Q: What does RPBE give for the (010) face of CrIrO₄ (chromium iridium oxide) in Cmmm, no. 65?
A: The adsorption energy of OH calculated with the RPBE functional is 0.58 eV, the adsorption energy of OOH calculated with the RPBE functional is 3.62 eV and the RPBE adsorption energy difference (OH minus OOH) is -3.043 eV.

Q: What does r²SCAN give for TiTa₃N₄ (titanium tantalum nitride) in Pm3̄m, no. 221?
A: The bulk modulus is 342 GPa.

Q: What does RPA, on RPBE's structures give for the (100) surface of Ca3InO in Pm-3m (sites: 1)?
A: The hydrogen adsorption energy in the random phase approximation is -0.72 eV.

Task: estimate the r²SCAN+rVV10 result for K₂CoCr₄O₁₄·2H₂O in P1̄, no. 2.
Answer: G-modulus 12 GPa and Young's modulus (Y) 32 GPa

Q: What does r²SCAN give for the (110) surface of bcc Fe in Im-3m?
A: The O adsorption energy (r2SCAN) is -1.172 eV.

Q: What does r²SCAN give for TiV₂Se₄ (titanium vanadium selenide) in C2/m, no. 12?
A: The calculated direct band gap is 0.24 eV.

Task: estimate the r²SCAN result for an intermetallic Y₃Cu₉Al₂(031) slab in Immm, no. 71.
Answer: γ_surf 1.5 J/m2

Task: estimate the r²SCAN result for MnFe3Al4 in P4/mmm.
Answer: G-modulus 72 GPa and Young's modulus (Y) 181 GPa

Q: What does r²SCAN+rVV10 give for a BaSrCeBiO₆(112) slab in P1̄, no. 2?
A: The γ_surf is 0.8 J/m2.

Task: estimate the band alignment in G0W0 (on r²SCAN's bands) result for the (110) surface of Be2SnGeP4 in I-4 (remark: about 0.6 eV less on a face of like energy).
Answer: EA (G0W0, most stable surface) 4.34 eV

Task: estimate the r²SCAN result for the (001) surface of Sr3MgSn3 in Pmmn (remark: on the second side of (001), N next to Sr, H to Sn and Sr).
Answer: r²SCAN barrier height E_b for dissociative chemisorption of gaseous NH₃ 0.41 eV, NH₃ dissociation barrier relative to the adsorbed molecule at the r2SCAN level 1.11 eV and E_TS for NH₃ dissociation in r2SCAN 0.408 eV

Q: What does HSE give for CdC₂N₂H₁₀Cl₄ in P2₁/c, no. 14?
A: The calculated band-gap energy is 4.8 eV.

Task: estimate the r²SCAN+U result for CaCoOS in P6₃mc, no. 186.
Answer: magnetic moment 0.0 Bohr magnetons per atom

Task: estimate the r²SCAN result for Zr₅Sb₃S in P6₃/mcm, no. 193.
Answer: formation enthalpy -1.1 eV per atom

Task: estimate the r²SCAN result for V₇Si (vanadium silicide) in I4/mmm, no. 139.
Answer: formation enthalpy -0.2 eV per atom

Q: What does r²SCAN give for an intermetallic Ta₄Nb₃(101̄7) slab in R3̄m, no. 166?
A: The γ_surf is 2.4 J/m2.

Q: What does derived from HSE06, and from the study of doping limits (r²SCAN, against HSE06's band edges) give for BeGeN₂ in Pna2₁, no. 33?
A: The doping-limit window width is 2.08 eV.

Q: What does r²SCAN+rVV10 give for ordered Mg₀.₈Cd₀.₂Te in I4̄, no. 82?
A: The mass density is 4.19 g/cm^3, the energy relative to the most stable decomposition products is 2 meV per atom and the cohesive energy (E_coh) is 3.02 eV per atom.

Q: What does r²SCAN+rVV10 give for the (10-1) surface of RbAlI3 in P21/c?
A: The γ_surf is 0.2 J/m2.

Q: What does r²SCAN give for Y15Pt16AuP16 in Fmm2 (no spin)?
A: The atomic volume is 19 Å³/atom.

Q: What does r²SCAN give for the (120) face of Ta₄MoAs₄ (tantalum molybdenum arsenide) in I4/m, no. 87?
A: The workfunction is 3.9 eV.

Q: What does r²SCAN give for PbNd₄Te₃ (lead neodymium telluride) in I4/mmm, no. 139?
A: The bulk modulus is 59 GPa.

Q: What does r²SCAN+rVV10 give for Ag2BeSnTe4 in I-4?
A: The formation enthalpy is -0.2 eV per atom.

Task: estimate the r²SCAN result for Ca₃Ta₂O₈ (calcium tantalum oxide) in I4₁/a, no. 88.
Answer: bulk modulus 130 GPa